Within DD-PBE0 on HSE06 geometries, substitutional Ta on the Hf site in baddeleyite-type HfO₂ (charge -1, spin 1, about C1 symmetry, nucleus: Hf with 7 O at 2.04 to 2.26 Å, 3.39 Å from the atom with the most spin) is found to have a net spin on the atom (in its Voronoi cell) of 0.019 electrons.
Within PBEsol on HSE06 geometries, a Mn interstitial defect in c-Si (charge 0, spin 3/2, about C3v symmetry, nucleus: Si with 4 Si at 2.32 to 2.38 Å and 1 Mn at 2.48 Å, 2.48 Å from the atom with the most spin) is found to have a net spin on the atom (in its Voronoi cell) of 0.066 electrons.
Within PBEsol on HSE06 geometries, substitutional Sn on the Si site in β-Si₃N₄ (charge -1, spin 1/2, about Cs symmetry, nucleus: Sn with 4 N at 2.03 to 2.11 Å, part of the defect and with the most spin) (remark: this charge is never the stable one) is found to have a net spin on the atom (in its Voronoi cell) of 0.368 electrons.
Within DD-PBE0 on HSE06 geometries, substitutional C on the O site in rutile SnO₂ [P4₂/mnm, No. 136] (charge -1, spin 1/2, about C2v symmetry, nucleus: Sn with 6 O at 1.99 to 2.08 Å, 4.72 Å from the atom with the most spin) is found to have a net spin on the atom (in its Voronoi cell) of -0.001 electrons.
Within DD-PBE0 on HSE06 geometries, a N interstitial defect in low quartz (SiO₂) (charge 0, spin 1/2, about C1 symmetry, nucleus: Si with 4 O at 1.61 to 1.62 Å, 2.74 Å from the atom with the most spin) is found to have a net spin on the atom (in its Voronoi cell) of 0.001 electrons.
A native C interstitial in 3C-SiC (3C polytype, charge +1, spin 1/2, about D2 symmetry, nucleus: Si with 4 C at 1.87 to 1.90 Å, 3.08 Å from the atom with the most spin, mean of 4 alike) was studied in r²SCAN on HSE06 geometries, where its net spin on the atom (in its Voronoi cell) equals 0.001 electrons.
Substitutional C on the Si site next to a Si vacancy in zinc-blende Si₀.₅Ge₀.₅ (an ordered alloy, charge +1, spin 1/2, about Cs symmetry, nucleus: Si with 4 Ge at 2.39 to 2.47 Å, 2.47 Å from the atom with the most spin, mean of 2 alike) was studied in r²SCAN on HSE06 geometries (remark: sensitive to the k-mesh), where its net spin on the atom (in its Voronoi cell) equals 0.035 electrons.
Substitutional C on the O site next to a H interstitial defect in baddeleyite (ZrO₂) (charge 0, spin 1/2, on the O site with 3 Zr at a mean 2.09 Å, about C1 symmetry, nucleus: Zr with 6 O at 2.10 to 2.24 Å, 1 C at 2.21 Å and 1 H at 2.25 Å, 2.21 Å from the atom with the most spin) was studied in DFT-HSE06 (remark: this charge is never the stable one), where its net spin on the atom (in its Voronoi cell) equals 0.015 electrons, its net s spin on the atom (in its PAW sphere) equals 0.003 electrons, its net p spin on the atom (in its PAW sphere) equals 0.002 electrons, its net d spin on the atom (in its PAW sphere) equals 0.004 electrons and its net f spin on the atom (in its PAW sphere) equals 0.001 electrons.